Calculated properties

PbPd3Te4 (Pmmm) | MACE-MPA-0 (machine-learned potential) (remark: doubtful: it relaxed to a cell whose proportions differ from the given one's by over 8%; without LO-TO splitting) | highest Γ-point phonon frequency: 204 cm-1
HfZr3O8 (Pmm2), -0.8% biaxial strain in the (100) plane | GGA-PBE (remark: without LO-TO splitting) | highest Γ-point phonon frequency: 680 cm-1
Lu2SbBi (R-3m) | MACE-MPA-0 (machine-learned potential) (remark: without LO-TO splitting) | highest Γ-point phonon frequency: 135 cm-1
Cu2CdHfO4 (C2/m) | MACE-MPA-0 (machine-learned potential) (remark: without LO-TO splitting) | highest Γ-point phonon frequency: 701 cm-1
titanium(IV) sulfide (TiS2), ultrathin sheet | GGA-PBE (remark: without LO-TO splitting) | highest Γ-point phonon frequency: 374 cm-1
ScCuOTe (Pmm2), +3% biaxial strain in the (001) plane | GGA-PBEsol (remark: without LO-TO splitting) | highest Γ-point phonon frequency: 291 cm-1
α-sodium metaaluminate, +1% uniaxial strain along [1-100], other dimensions held | GGA-PBE (remark: without LO-TO splitting) | highest Γ-point phonon frequency: 645 cm-1
Rb2Cs2PI (R-3m) | GGA-PBE (remark: without LO-TO splitting) | highest Γ-point phonon frequency: 164 cm-1
Si4Ge5C (R3m) | GFN1-xTB (tight binding) (remark: without LO-TO splitting) | highest Γ-point phonon frequency: 519 cm-1
SbGa2PAs2 (Cm) | GGA-PBEsol (remark: without LO-TO splitting) | highest Γ-point phonon frequency: 346 cm-1
NbMnFe4 (P-6m2) | PET-OMat-S (machine-learned potential) (remark: without LO-TO splitting) | highest Γ-point phonon frequency: 354 cm-1
Sr4AgCuO8 (C2/m) | MACE-MPA-0 (machine-learned potential) (remark: without LO-TO splitting) | highest Γ-point phonon frequency: 592 cm-1
HfGeN2 (P4/mmm) | SevenNet-0 (machine-learned potential) (remark: without LO-TO splitting) | highest Γ-point phonon frequency: 316 cm-1
hexagonal lanthanum oxysulphide, -1.2% biaxial strain in the (11-20) plane | GGA-PBEsol (remark: without LO-TO splitting) | highest Γ-point phonon frequency: 412 cm-1
cristobalite-type boron arsenate (I-4), +3% uniaxial strain along [110] | GGA-PBE (remark: without LO-TO splitting) | highest Γ-point phonon frequency: 926 cm-1
NbCoPb (F-43m), +3% biaxial strain in the (110) plane | GGA-PBE (remark: without LO-TO splitting) | highest Γ-point phonon frequency: 214 cm-1